the Σ5 (210)[001] symmetric tilt grain boundary in fcc Ir, pulled along its normal at 0 K with the lateral lattice held, 30-site bicrystal 3.9 Å across at its narrowest with boundaries 13 Å apart, 450 eV cutoff, strain counted from the clean bicrystal's length, tension positive
functional: PBEsol
remark: a rearranged structure's, as it has already given way in part
normal stress σ at a strain of 9%: 34.2 GPa
normal stress σ at a strain of 9.75%: 35.9 GPa

gas-phase reaction SiH2I2 → SiH2I + I
functional: ωB97M-V//PBE0-D3(BJ)
remark: not checked against measurements
ΔH_rxn at 298 K: 292.3 kJ mol⁻¹

isolated neutral Si–P atom pair, lowest-energy spin-unrestricted solution found
functional: scalar-relativistic PBE0
remark: unlike r2SCAN's
net number of unpaired electrons at 0.3 Å: 3

SiCl3F* ⟶ SiCl2F* + Cl* at the Si-terminated (011) facet of RhSi (MnP structure type, lattice constants b < a < c)
functional: rev-vdW-DF2
remark: further bonds break past the saddle
silicon-chlorine distance in the activated complex (bond being broken): 2.21 angstrom
ν_imag of the transition state (magnitude, slab frozen): 140 1/cm
q_Bader(ads) at the TS: -0.27 e
change in forward activation energy on including zero-point energy: -0.03 eV

O vacancy in the vicinity of the a-SiO2/a-Al2O3 interface, 1.2 Å into the amorphous Al2O3 from interface 2, site bonded to 2 Al, E_F at the VBM of amorphous Al2O3, vs. O2 molecules
functional: r2SCAN
remark: one site in one model; not checked against measurements
defect formation energy in charge state +1: 4.40 eV
defect formation energy in charge state 0: 5.96 eV

amorphous Al2O3 with 7.2 OH per nm², carrying the product of O-H* + WF6 → O-WF5* + HF, H2 adsorbed, 1.11 nm² of surface per supercell
functional: optB88-vdW//r²SCAN+rVV10
remark: not checked against measurements; one patch of a glass that a learned potential made; the precursor's own reaction is doubtful; the slab has a lower form
non-dissociative adsorption energy (negative if bound): -0.16 eV

L12 Al3Sc(111) / 4 atomic planes of bcc W(110) / L12 Al3Sc(111) junction, stack read upward, surface meshes matched 3:12:3 by count, imposed strain up to 2.6%, close-packed rows and the two electrodes each aligned
functional: r2SCAN
remark: an idealized interface
interlayer spacing (between the W and the upper Al3Sc): 2.29 Å
shortest W–Al distance across the interface between W and the upper Al3Sc: 2.67 angstrom
shortest W–Sc distance across the interface between W and the upper Al3Sc: 2.84 angstrom

an isolated pair of neutral C and Ir atoms, lowest electronic state found, classical scattering by the repulsive part of the potential, by centre-of-mass energy
functional: scalar-relativistic CCSD(T)
remark: not checked against measurements
transport cross section at 100 eV: 2.54 Å²
transport cross section at 300 eV: 1.60 Å²
transport cross section at 1000 eV: 0.812 Å²
transport cross section at 3000 eV: 0.381 Å²

gaseous SbO2, name: antimony dioxide
functional: r²SCAN-D4//ωB97X-D3(BJ)
remark: not checked against measurements
vertical IP: 10.26 eV
vertical electron affinity: 3.17 eV
adiabatic electron affinity: 3.38 eV
vertical detachment energy of the anion: 3.27 eV

zinc-blende-type GaN alloyed with Sc at a cation fraction of 41.7%, σ = 0, single SQS configuration, Ga28Sc20N48
functional: r²SCAN+rVV10
remark: not checked against measurements
E − E_wz: 73.0 meV per formula unit

bare, unpassivated NiSi(010) (space group No. 62, Pnma setting, b shortest), surface Si atom (bonded to 4 Ni and Si, and to Cl of the adsorbate; 0.1 Å above the adsorbate-free surface's top heavy atom) beside reacted SiH3Cl (split into SiH3 (on Ni and Si) and Cl (on Si)), coverage 0.89 × 10¹⁴ cm⁻²
functional: PBEsol ΔSCF on r²SCAN+rVV10 geometries
remark: its lab check passed, but had no case like this; the thin slab distorts; the surface is metastable, as it has a lower form; other products may be lower
E_B(Si 2p3/2) (E_F = 0, calibrated to one experimental line): 100.03 eV
Si 2p3/2 CLS relative to the substrate component: 0.26 eV

entrance-channel complex of the gas-phase In(CH3)3 + N2H4 → In(NH2NH)(CH3)2 + CH4 protolysis, singlet state
functional: ωB97X-D3(BJ)
H-C bond distance (bond that forms during the reaction): 2.55 angstrom
MBO of the H–C bond that forms in the reaction: 0.03